First-principles data

According to r2SCAN, ThSiSe (space group I4/mmm) has a Se 4p-band center vs. E_F (occupied states) of -3.62 eV.
According to r2SCAN, CuInTiSe2S (space group Cmcm) has a Ti 3d-band center vs. E_F (occupied states) of -3.03 eV, an electron occupation of the 4p subshell per selenium atom of 4.6, a Se 4p-band center vs. E_F (occupied states) of -3.43 eV, an electron occupation of the 3p subshell per sulfur atom of 4.8 and a S 3p-band center vs. E_F (occupied states) of -4.30 eV.
At the r2SCAN level, UFeAs2 (space group P4/nmm) shows an As 4s-band center vs. E_F (occupied states) of -11.33 eV, an electron occupation of the 4p subshell per arsenic atom of 3.5 and an As 4p-band center vs. E_F (occupied states) of -3.60 eV.
According to r2SCAN, MnNpSe3 (space group Cmcm) has a Se 4p-band center vs. E_F (occupied states) of -2.96 eV.
At the r2SCAN level, Cu3GeSe3S (space group Cm) shows a Se 4p-band center vs. E_F (occupied states) of -3.56 eV, an electron occupation of the 3p subshell per sulfur atom of 4.7 and a S 3p-band center vs. E_F (occupied states) of -4.16 eV.
At the r2SCAN level, Y8Ge3SeS4 (space group R-3m) shows a Se 4p-band center vs. E_F (occupied states) of -4.76 eV, an electron occupation of the 3p subshell per sulfur atom of 4.7 and a S 3p-band center vs. E_F (occupied states) of -4.97 eV.
According to r²SCAN+rVV10, CaIn5Bi2 (space group Pbam) has a Bi 6p-band center vs. E_F (occupied states) of -2.76 eV.
At the r2SCAN level, Y2SnC (space group R-3m) shows a C 2p-band center vs. E_F (occupied states) of -1.65 eV.
According to r²SCAN+U+rVV10, NaMnSn2Cl8 (space group P2/m) has a Cl 3p-band center vs. E_F (occupied states) of -3.14 eV.
At the r2SCAN level, USeS (space group Pnma) shows a S 3p-band center vs. E_F (occupied states) of -3.42 eV.
According to r²SCAN+rVV10, Ag2BiCl6 (space group P4_2/mnm) has a Cl 3p-band center vs. E_F (occupied states) of -2.63 eV.
According to r²SCAN+rVV10, CsCe2Te6 (space group Amm2) has a Te 5s-band center vs. E_F (occupied states) of -10.66 eV, an electron occupation of the 5p subshell per tellurium atom of 4.3 and a Te 5p-band center vs. E_F (occupied states) of -2.16 eV.
At the r²SCAN+rVV10 level, Ca5Sn2Bi6 (space group Pbam) shows a Bi 6p-band center vs. E_F (occupied states) of -2.36 eV.
At the r2SCAN level, YbRh2SiP (space group I4mm) shows a Si 3p-band center vs. E_F (occupied states) of -4.39 eV, an electron occupation of the 3p subshell per phosphorus atom of 3.5 and a P 3p-band center vs. E_F (occupied states) of -5.06 eV.
At the r2SCAN level, UReC2 (space group Pnma) shows a C 2p-band center vs. E_F (occupied states) of -4.21 eV.
According to r²SCAN+rVV10, Ag2MgInSe4 (space group I-4) has a Se 4p-band center vs. E_F (occupied states) of -2.34 eV.